Relaxed structures from a DFT study of these cases:
- a Ge vacancy with added H near the interface of pseudomorphic Si0.5Ge0.5 on Si(001)
- a Ge vacancy near the interface of pseudomorphic Si0.5Ge0.5 on Si(001)

They can include metastable forms and reference structures, such as a clean host or a free molecule. Learned potentials proposed many of the starting structures, and made any amorphous part.

A periodic cell (Ge59HSi180, charge +1), relaxed in r2SCAN:
240
Lattice="12.174 0 0 0 12.174 0 0 0 33.1968" pbc="T T T"
Ge 7.906 0.592 0.7
Si 11.585 1.816 0.687
Si 3.038 3.019 0.741
Si 6.669 4.264 0.683
Ge 10.339 5.471 0.678
Ge 1.826 6.671 0.722
Si 5.459 7.962 0.694
Ge 9.11 9.162 0.71
Ge 0.623 10.309 0.709
Si 4.263 11.57 0.732
Ge 0.017 0.016 2.12
Si 3.642 1.201 2.12
Ge 7.243 2.448 2.113
Ge 10.987 3.626 2.108
Si 2.402 4.817 2.114
Ge 6.067 6.109 2.06
Ge 9.775 7.317 2.136
Si 1.22 8.495 2.132
Si 4.883 9.758 2.1
Si 8.47 10.957 2.135
Si 1.853 0.604 3.524
Si 5.436 1.785 3.517
Ge 9.116 3.041 3.525
Si 0.617 4.255 3.524
Ge 4.216 5.477 3.498
Ge 7.889 6.731 3.534
Si 11.624 7.878 3.523
Ge 3.049 9.148 3.514
Si 6.667 10.355 3.515
Ge 10.308 11.554 3.513
Ge 1.21 2.422 4.942
Ge 4.848 3.617 4.927
Si 0.012 6.063 4.889
Si 3.642 7.305 4.903
Si 7.272 8.562 4.908
Ge 10.978 9.697 4.912
Si 2.45 10.991 4.92
Si 6.054 12.16 4.901
Ge 9.708 1.207 4.991
Ge 8.484 4.872 4.965
Si 7.826 0.602 6.314
Si 6.66 4.221 6.339
Ge 10.382 5.475 6.346
Ge 1.834 6.665 6.305
Ge 5.462 7.899 6.303
Ge 9.111 9.091 6.332
Ge 0.626 10.401 6.348
Si 4.245 11.59 6.292
Si 11.559 1.811 6.369
Si 3.029 3.049 6.352
Si 7.216 2.4 7.679
Si 10.975 3.621 7.72
Si 2.47 4.856 7.717
Ge 4.834 9.769 7.714
Ge 8.531 10.99 7.729
Si 12.161 0.034 7.783
Ge 3.622 1.218 7.753
Ge 6.079 6.041 7.761
Si 9.712 7.275 7.762
Ge 1.183 8.501 7.758
Ge 9.074 2.99 9.02
Si 5.459 1.856 9.138
Ge 0.638 4.255 9.118
Si 4.228 5.447 9.147
Si 7.926 6.674 9.13
Si 10.369 11.544 9.142
Si 1.774 0.64 9.173
Ge 11.504 7.877 9.213
Ge 3.009 9.159 9.191
Ge 6.692 10.346 9.155
Ge 9.722 1.206 10.529
Si 4.801 3.636 10.522
Ge 8.533 4.821 10.501
Si 2.374 11.024 10.537
Ge 6.089 0.047 10.561
Si 1.203 2.46 10.58
Si 0 6.016 10.588
Ge 3.634 7.263 10.581
Ge 7.311 8.467 10.57
Si 10.902 9.751 10.565
Ge 6.65 4.206 11.917
Ge 0.531 10.503 11.941
Ge 4.2 11.613 11.946
Si 7.942 0.547 11.972
Ge 11.419 2.171 11.975
Si 3.01 3.075 11.951
Ge 10.449 5.042 11.98
Si 1.774 6.679 11.966
Si 5.477 7.87 11.966
Si 9.161 9.045 11.964
Si 3.644 1.286 13.333
Si 7.345 2.389 13.305
Ge 9.767 7.101 13.335
Ge 1.183 8.567 13.328
Ge 4.88 9.728 13.325
Si 8.585 10.901 13.338
Si 12.085 0.216 13.359
Si 2.391 4.878 13.362
Ge 6.049 6.053 13.399
H 11.587 3.863 14.225
Ge 1.818 0.662 14.732
Ge 6.742 10.368 14.747
Si 10.366 11.569 14.726
Ge 5.49 1.84 14.774
Si 8.996 3.024 14.803
Si 4.194 5.457 14.785
Si 7.913 6.644 14.763
Ge 11.539 7.923 14.783
Ge 3.055 9.091 14.778
Si 0.677 4.299 14.874
Ge 9.765 1.224 16.136
Si 8.546 4.876 16.15
Si 6.107 0.004 16.169
Ge 1.275 2.473 16.243
Si 4.882 3.686 16.165
Ge 0.051 6.116 16.242
Si 3.661 7.266 16.186
Ge 7.336 8.49 16.166
Si 10.953 9.786 16.154
Ge 2.441 10.972 16.172
Si 6.704 4.267 17.533
Si 5.475 7.897 17.545
Si 9.168 9.152 17.547
Si 0.592 10.355 17.549
Si 7.894 0.618 17.555
Si 11.577 1.842 17.582
Si 3.124 3.062 17.604
Si 10.344 5.47 17.563
Si 1.884 6.724 17.613
Si 4.296 11.582 17.553
Si 0.004 0.003 18.92
Si 3.696 1.219 18.935
Si 7.314 2.45 18.909
Si 10.957 3.659 18.934
Si 2.472 4.881 18.949
Si 6.108 6.093 18.915
Si 9.757 7.316 18.909
Si 1.234 8.551 18.932
Si 4.885 9.74 18.901
Si 8.537 10.965 18.911
Si 1.843 0.615 20.273
Si 5.504 1.834 20.299
Si 9.133 3.05 20.288
Si 0.624 4.267 20.282
Si 4.293 5.485 20.3
Si 7.931 6.711 20.274
Si 11.582 7.914 20.279
Si 3.063 9.154 20.283
Si 6.706 10.352 20.269
Si 10.355 11.573 20.283
Si 6.108 0 21.644
Si 9.745 1.222 21.645
Si 1.23 2.438 21.638
Si 8.531 4.882 21.64
Si 0.016 6.092 21.644
Si 3.67 7.321 21.642
Si 7.317 8.53 21.639
Si 10.965 9.742 21.637
Si 2.451 10.972 21.645
Si 4.891 3.659 21.656
Si 7.926 0.608 23.01
Si 11.575 1.831 23
Si 3.053 3.049 23.002
Si 6.713 4.27 23.012
Si 10.36 5.484 23.001
Si 1.842 6.704 23
Si 5.493 7.925 23.003
Si 9.142 9.135 23.002
Si 0.618 10.354 22.997
Si 4.275 11.577 23.004
Si 0.006 0.004 24.361
Si 3.663 1.226 24.364
Si 7.317 2.438 24.366
Si 10.966 3.657 24.362
Si 2.444 4.876 24.361
Si 6.097 6.096 24.366
Si 9.748 7.307 24.363
Si 1.225 8.529 24.36
Si 4.88 9.748 24.363
Si 8.533 10.957 24.368
Si 1.833 0.616 25.719
Si 5.488 1.832 25.723
Si 9.142 3.045 25.726
Si 0.617 4.269 25.721
Si 4.269 5.482 25.722
Si 7.923 6.699 25.726
Si 11.573 7.919 25.723
Si 3.051 9.136 25.719
Si 6.703 10.35 25.725
Si 10.357 11.568 25.727
Si 6.091 0.003 27.082
Si 9.746 1.219 27.089
Si 1.224 2.442 27.081
Si 4.877 3.655 27.084
Si 8.528 4.868 27.086
Si 0.004 6.092 27.085
Si 3.653 7.307 27.078
Si 7.309 8.523 27.085
Si 10.961 9.742 27.087
Si 2.44 10.962 27.077
Si 7.914 0.61 28.444
Si 11.575 1.83 28.445
Si 3.05 3.048 28.442
Si 6.701 4.258 28.448
Si 10.352 5.479 28.446
Si 1.83 6.702 28.445
Si 5.479 7.908 28.438
Si 9.131 9.134 28.447
Si 0.617 10.354 28.439
Si 4.263 11.568 28.439
Si 0.014 0.004 29.804
Si 3.652 1.219 29.802
Si 7.301 2.429 29.811
Si 10.961 3.651 29.808
Si 2.44 4.874 29.803
Si 6.081 6.082 29.803
Si 9.731 7.303 29.804
Si 1.219 8.531 29.802
Si 4.869 9.735 29.791
Si 8.52 10.962 29.808
Si 1.837 0.606 31.175
Si 5.467 1.827 31.173
Si 9.132 3.036 31.164
Si 0.62 4.255 31.163
Si 4.259 5.478 31.176
Si 7.899 6.695 31.164
Si 11.56 7.919 31.151
Si 3.049 9.133 31.161
Si 6.684 10.348 31.156
Si 10.357 11.573 31.154
Si 9.765 1.218 32.526
Si 1.233 2.433 32.539
Si 4.843 3.645 32.545
Si 8.483 4.853 32.511
Si 0.001 6.09 32.492
Si 3.664 7.316 32.526
Si 7.275 8.522 32.517
Si 10.952 9.745 32.505
Si 2.469 10.956 32.533
Si 6.054 12.162 32.52

A periodic cell (Ge59HSi180, charge +1), relaxed in r2SCAN:
240
Lattice="12.174 0 0 0 12.174 0 0 0 33.1968" pbc="T T T"
Ge 7.912 0.584 0.702
Si 11.592 1.807 0.688
Si 3.045 3.011 0.745
Si 6.675 4.253 0.681
Ge 10.346 5.459 0.677
Ge 1.836 6.66 0.724
Si 5.468 7.954 0.696
Ge 9.121 9.15 0.709
Ge 0.631 10.3 0.712
Si 4.27 11.562 0.736
Ge 0.03 0.008 2.123
Si 3.655 1.194 2.125
Ge 7.253 2.439 2.117
Ge 11 3.617 2.111
Si 2.417 4.808 2.121
Ge 6.076 6.096 2.057
Ge 9.789 7.304 2.135
Si 1.235 8.484 2.132
Si 4.899 9.751 2.103
Si 8.486 10.946 2.132
Si 1.867 0.594 3.528
Si 5.45 1.777 3.525
Ge 9.129 3.027 3.527
Si 0.632 4.243 3.528
Ge 4.235 5.465 3.506
Ge 7.901 6.71 3.526
Si 11.641 7.862 3.521
Ge 3.068 9.132 3.515
Si 6.69 10.345 3.514
Ge 10.322 11.543 3.514
Ge 1.233 2.412 4.948
Ge 4.868 3.608 4.944
Si 0.034 6.051 4.895
Si 3.662 7.293 4.913
Si 7.287 8.538 4.898
Ge 10.998 9.68 4.906
Si 2.477 10.977 4.915
Si 6.091 12.152 4.902
Ge 9.727 1.196 4.997
Ge 8.5 4.858 4.968
Si 7.852 0.602 6.334
Ge 10.4 5.459 6.345
Ge 1.857 6.645 6.316
Ge 5.486 7.892 6.311
Ge 9.123 9.068 6.312
Ge 0.647 10.385 6.333
Si 4.285 11.569 6.278
Si 11.583 1.795 6.37
Si 3.049 3.038 6.365
Si 6.688 4.207 6.356
Ge 3.688 1.192 7.729
Si 7.259 2.403 7.723
Si 11.002 3.608 7.72
Si 2.485 4.837 7.747
Ge 4.861 9.761 7.726
Ge 8.548 10.954 7.712
Si 0.022 0.008 7.768
Ge 6.095 6.028 7.774
Si 9.728 7.258 7.758
Ge 1.215 8.493 7.754
Si 1.854 0.58 9.117
Ge 9.136 3 9.066
Ge 0.646 4.219 9.141
Si 7.94 6.691 9.135
Si 10.388 11.504 9.102
Si 5.485 1.859 9.162
Si 4.256 5.429 9.171
Ge 11.515 7.883 9.193
Ge 3.038 9.132 9.2
Ge 6.712 10.369 9.17
Ge 9.747 1.131 10.494
Si 1.32 2.374 10.504
Ge 8.535 4.833 10.541
Si 2.421 10.994 10.541
Ge 6.135 0.073 10.603
Si 4.836 3.631 10.568
Si 0.048 6.031 10.577
Ge 3.654 7.24 10.602
Ge 7.311 8.478 10.582
Si 10.928 9.739 10.562
Ge 11.635 1.784 11.836
Ge 0.586 10.403 11.938
Si 7.989 0.638 12.016
Si 3.022 3.055 11.973
Ge 6.685 4.206 11.978
Ge 10.371 5.498 11.97
Si 1.797 6.632 11.989
Si 5.479 7.874 11.983
Si 9.131 9.168 11.951
Ge 4.23 11.615 11.959
H 11.193 3.106 12.492
Ge 1.188 8.501 13.341
Ge 4.887 9.732 13.343
Si 0.009 0.044 13.384
Si 3.723 1.295 13.355
Si 7.585 2.505 13.402
Si 2.188 4.779 13.387
Ge 5.98 6.045 13.421
Ge 9.663 7.313 13.411
Si 8.587 10.977 13.364
Ge 1.867 0.671 14.741
Si 0.195 4.205 14.73
Ge 5.614 1.894 14.754
Si 9.483 3.255 14.762
Si 4.07 5.416 14.777
Si 7.841 6.659 14.812
Ge 11.518 7.971 14.824
Ge 3.043 9.096 14.785
Ge 6.739 10.398 14.764
Si 10.377 11.607 14.755
Ge 9.764 1.29 16.138
Si 6.105 0.038 16.177
Ge 1.149 2.507 16.161
Si 4.856 3.686 16.154
Si 8.544 4.882 16.173
Ge 12.126 6.063 16.198
Si 3.62 7.251 16.177
Ge 7.298 8.515 16.193
Si 10.937 9.824 16.192
Ge 2.438 10.978 16.192
Si 7.903 0.653 17.54
Si 3.046 3.083 17.534
Si 6.686 4.285 17.518
Si 11.559 1.83 17.61
Si 10.29 5.516 17.61
Si 1.821 6.697 17.567
Si 5.431 7.904 17.551
Si 9.142 9.171 17.567
Si 0.58 10.376 17.57
Si 4.291 11.599 17.554
Si 3.637 1.242 18.9
Si 7.287 2.467 18.901
Si 10.933 3.672 18.936
Si 2.435 4.88 18.926
Si 6.087 6.099 18.909
Si 9.729 7.351 18.948
Si 1.197 8.535 18.911
Si 4.858 9.751 18.904
Si 8.517 10.996 18.91
Si 12.168 0.008 18.953
Si 1.828 0.626 20.285
Si 5.462 1.853 20.268
Si 9.107 3.062 20.286
Si 0.6 4.274 20.282
Si 4.264 5.492 20.281
Si 7.897 6.725 20.285
Si 11.563 7.932 20.296
Si 3.03 9.15 20.268
Si 6.687 10.365 20.265
Si 10.331 11.583 20.294
Si 6.073 0.017 21.625
Si 9.721 1.236 21.647
Si 1.211 2.449 21.643
Si 4.864 3.668 21.644
Si 8.51 4.892 21.642
Si 12.172 6.099 21.647
Si 3.647 7.324 21.631
Si 7.292 8.546 21.643
Si 2.429 10.97 21.642
Si 10.947 9.756 21.651
Si 7.896 0.617 22.999
Si 11.556 1.839 23.001
Si 3.037 3.057 23.003
Si 6.69 4.275 23.005
Si 10.342 5.489 23.001
Si 1.826 6.709 23
Si 5.469 7.931 23
Si 9.122 9.14 23.006
Si 0.602 10.364 23.004
Si 4.256 11.577 22.997
Si 12.166 0.014 24.365
Si 3.647 1.228 24.359
Si 7.298 2.444 24.362
Si 10.951 3.663 24.363
Si 2.432 4.882 24.363
Si 6.08 6.101 24.361
Si 9.733 7.313 24.365
Si 1.212 8.534 24.361
Si 4.863 9.752 24.362
Si 8.511 10.966 24.363
Si 1.822 0.62 25.721
Si 5.473 1.831 25.721
Si 9.127 3.046 25.723
Si 0.605 4.272 25.722
Si 4.258 5.484 25.723
Si 7.909 6.699 25.724
Si 11.561 7.921 25.724
Si 3.038 9.139 25.72
Si 6.689 10.351 25.724
Si 10.339 11.572 25.723
Si 6.082 0.004 27.081
Si 9.736 1.222 27.088
Si 1.216 2.446 27.082
Si 4.868 3.655 27.083
Si 8.518 4.869 27.085
Si 12.17 6.095 27.086
Si 3.646 7.31 27.08
Si 7.3 8.523 27.084
Si 10.95 9.746 27.085
Si 2.43 10.965 27.078
Si 7.907 0.608 28.444
Si 11.568 1.828 28.443
Si 3.044 3.047 28.444
Si 6.695 4.254 28.447
Si 10.345 5.476 28.445
Si 1.825 6.7 28.446
Si 5.473 7.906 28.439
Si 9.124 9.131 28.446
Si 0.609 10.354 28.439
Si 4.256 11.566 28.44
Si 0.011 0.004 29.805
Si 3.649 1.217 29.802
Si 7.298 2.426 29.812
Si 10.959 3.649 29.807
Si 2.439 4.873 29.805
Si 6.079 6.079 29.803
Si 9.73 7.301 29.804
Si 1.217 8.531 29.802
Si 4.867 9.733 29.792
Si 8.518 10.959 29.807
Si 1.837 0.601 31.177
Si 5.466 1.821 31.173
Si 9.132 3.03 31.163
Si 0.621 4.248 31.163
Si 4.261 5.472 31.177
Si 7.9 6.688 31.164
Si 11.562 7.912 31.152
Si 3.049 9.128 31.162
Si 6.685 10.342 31.158
Si 10.357 11.567 31.155
Si 9.769 1.213 32.527
Si 1.238 2.428 32.541
Si 4.846 3.638 32.545
Si 8.488 4.846 32.511
Si 0.008 6.084 32.494
Si 3.67 7.312 32.527
Si 7.281 8.515 32.517
Si 10.96 9.739 32.504
Si 2.474 10.952 32.535
Si 6.059 12.157 32.522

A periodic cell (Ge59HSi180, charge +1), relaxed in r2SCAN:
240
Lattice="12.174 0 0 0 12.174 0 0 0 33.1968" pbc="T T T"
Ge 7.905 0.607 0.699
Si 11.586 1.832 0.686
Si 3.042 3.037 0.74
Si 6.672 4.277 0.685
Ge 10.341 5.483 0.679
Ge 1.829 6.684 0.725
Si 5.462 7.975 0.697
Ge 9.113 9.173 0.711
Ge 0.621 10.324 0.707
Si 4.263 11.584 0.732
Ge 0.021 0.035 2.118
Si 3.65 1.222 2.116
Ge 7.247 2.463 2.117
Ge 10.992 3.642 2.111
Si 2.411 4.833 2.12
Ge 6.071 6.124 2.064
Ge 9.78 7.33 2.139
Si 1.221 8.513 2.129
Si 4.886 9.775 2.101
Si 8.474 10.974 2.132
Si 1.861 0.633 3.515
Si 5.44 1.804 3.522
Ge 9.121 3.059 3.527
Si 0.623 4.275 3.528
Ge 4.226 5.493 3.506
Ge 7.895 6.749 3.538
Si 11.631 7.895 3.524
Ge 3.049 9.166 3.509
Si 6.673 10.379 3.513
Ge 10.311 11.577 3.508
Si 6.069 0.01 4.908
Ge 1.221 2.444 4.946
Ge 4.86 3.634 4.942
Si 0.021 6.084 4.897
Si 3.638 7.328 4.902
Si 7.274 8.588 4.903
Ge 10.985 9.724 4.903
Si 2.467 11.026 4.904
Ge 9.714 1.228 4.995
Ge 8.488 4.889 4.97
Si 7.837 0.634 6.33
Ge 10.387 5.501 6.346
Ge 1.846 6.677 6.318
Ge 5.458 7.933 6.29
Ge 9.117 9.123 6.318
Ge 0.644 10.44 6.319
Si 4.259 11.607 6.291
Si 11.569 1.835 6.368
Si 3.038 3.07 6.363
Si 6.675 4.239 6.356
Si 7.243 2.429 7.719
Si 10.984 3.645 7.72
Ge 6.057 6.078 7.74
Si 9.707 7.313 7.744
Ge 1.209 8.558 7.725
Ge 4.846 9.797 7.724
Ge 8.536 11.017 7.736
Si 0.003 0.058 7.777
Ge 3.653 1.237 7.754
Si 2.472 4.863 7.75
Ge 9.116 3.039 9.062
Ge 0.628 4.259 9.141
Si 7.893 6.736 9.086
Ge 11.524 7.953 9.142
Si 10.388 11.568 9.137
Si 1.81 0.624 9.155
Si 5.476 1.881 9.165
Si 4.249 5.451 9.169
Ge 3.027 9.156 9.197
Ge 6.698 10.391 9.172
Ge 8.467 4.912 10.457
Si 0.029 6.129 10.505
Si 2.409 11.024 10.548
Ge 6.118 0.091 10.6
Ge 9.731 1.225 10.559
Si 1.269 2.447 10.574
Si 4.839 3.654 10.571
Ge 3.636 7.257 10.607
Ge 7.297 8.505 10.571
Si 10.901 9.778 10.56
Ge 10.349 5.512 11.82
Ge 0.578 10.399 11.923
Si 7.966 0.632 12.033
Ge 11.63 1.769 11.951
Si 3.035 3.068 11.983
Ge 6.704 4.216 11.973
Si 1.77 6.628 11.974
Si 5.476 7.876 11.978
Si 9.125 9.153 11.961
Ge 4.227 11.62 11.967
H 10.742 4.208 12.534
Ge 1.184 8.498 13.348
Ge 4.884 9.727 13.344
Si 0.017 0.019 13.444
Si 3.724 1.297 13.366
Si 7.593 2.504 13.403
Si 2.173 4.774 13.392
Ge 5.976 6.042 13.415
Ge 9.667 7.281 13.361
Si 8.585 10.968 13.36
Si 0.213 4.075 14.741
Ge 1.898 0.632 14.773
Ge 5.629 1.878 14.758
Si 9.532 3.149 14.776
Si 4.073 5.396 14.775
Si 7.867 6.615 14.787
Ge 11.516 7.903 14.805
Ge 3.052 9.065 14.787
Ge 6.748 10.368 14.765
Si 10.376 11.545 14.779
Si 8.573 4.836 16.148
Si 6.114 0.011 16.178
Ge 9.775 1.228 16.173
Ge 1.179 2.46 16.203
Si 4.864 3.665 16.156
Ge 12.135 5.998 16.172
Si 3.628 7.222 16.18
Ge 7.315 8.472 16.181
Si 10.944 9.756 16.193
Ge 2.456 10.936 16.206
Si 6.711 4.251 17.504
Si 5.447 7.87 17.545
Si 7.908 0.608 17.556
Si 11.577 1.778 17.632
Si 3.075 3.046 17.553
Si 10.306 5.469 17.6
Si 1.825 6.65 17.556
Si 9.149 9.127 17.571
Si 0.588 10.33 17.569
Si 4.309 11.565 17.563
Si 3.656 1.208 18.913
Si 7.297 2.438 18.902
Si 10.945 3.635 18.939
Si 2.447 4.849 18.929
Si 6.105 6.066 18.902
Si 9.741 7.309 18.944
Si 1.204 8.491 18.906
Si 4.875 9.715 18.906
Si 8.524 10.954 18.918
Si 0.005 12.135 18.965
Si 1.841 0.59 20.291
Si 5.478 1.823 20.276
Si 9.117 3.032 20.288
Si 0.61 4.245 20.284
Si 4.28 5.463 20.277
Si 7.909 6.692 20.285
Si 11.572 7.897 20.295
Si 3.04 9.115 20.262
Si 6.697 10.33 20.274
Si 10.339 11.546 20.301
Si 9.729 1.207 21.649
Si 1.219 2.42 21.643
Si 4.873 3.643 21.646
Si 8.518 4.864 21.645
Si 0.008 6.071 21.649
Si 3.659 7.296 21.63
Si 7.304 8.514 21.648
Si 2.441 10.936 21.642
Si 6.086 12.162 21.631
Si 10.955 9.722 21.654
Si 7.906 0.596 23.004
Si 11.562 1.818 23.002
Si 3.043 3.037 23.002
Si 6.696 4.255 23.008
Si 10.349 5.469 23.003
Si 1.835 6.688 22.999
Si 5.477 7.908 23.002
Si 9.13 9.116 23.011
Si 0.61 10.341 23.004
Si 4.265 11.554 22.999
Si 3.652 1.21 24.358
Si 7.304 2.426 24.364
Si 10.957 3.645 24.364
Si 2.438 4.864 24.363
Si 6.085 6.082 24.365
Si 9.74 7.292 24.369
Si 1.22 8.515 24.361
Si 4.871 9.733 24.364
Si 8.52 10.947 24.366
Si 12.172 12.168 24.363
Si 1.825 0.61 25.72
Si 5.476 1.821 25.721
Si 9.131 3.036 25.724
Si 0.608 4.262 25.722
Si 4.261 5.474 25.725
Si 7.913 6.688 25.727
Si 11.567 7.91 25.725
Si 3.043 9.129 25.721
Si 6.695 10.341 25.726
Si 10.345 11.562 25.725
Si 9.739 1.214 27.088
Si 1.219 2.438 27.082
Si 4.87 3.647 27.084
Si 8.521 4.861 27.087
Si -0.001 6.087 27.087
Si 3.649 7.302 27.081
Si 7.304 8.516 27.085
Si 10.955 9.738 27.086
Si 2.434 10.958 27.079
Si 6.085 12.171 27.082
Si 7.907 0.609 28.444
Si 11.569 1.829 28.444
Si 3.044 3.048 28.444
Si 6.695 4.255 28.448
Si 10.346 5.478 28.446
Si 1.825 6.702 28.446
Si 5.474 7.908 28.439
Si 9.126 9.132 28.447
Si 0.61 10.355 28.44
Si 4.258 11.568 28.441
Si 0.011 0.007 29.804
Si 3.649 1.222 29.803
Si 7.298 2.43 29.812
Si 10.959 3.653 29.807
Si 2.439 4.877 29.805
Si 6.079 6.083 29.803
Si 9.73 7.304 29.805
Si 1.217 8.534 29.802
Si 4.867 9.737 29.793
Si 8.518 10.963 29.807
Si 1.835 0.613 31.176
Si 5.464 1.834 31.174
Si 9.13 3.043 31.164
Si 0.618 4.262 31.163
Si 4.259 5.486 31.176
Si 7.898 6.7 31.165
Si 11.559 7.924 31.152
Si 3.047 9.14 31.163
Si 6.683 10.354 31.157
Si 10.353 11.58 31.154
Si 9.765 1.228 32.526
Si 1.235 2.444 32.539
Si 4.846 3.657 32.545
Si 8.484 4.861 32.513
Si 0.004 6.099 32.495
Si 3.666 7.325 32.528
Si 7.277 8.529 32.518
Si 10.952 9.754 32.503
Si 2.469 10.966 32.534
Si 6.054 12.171 32.52
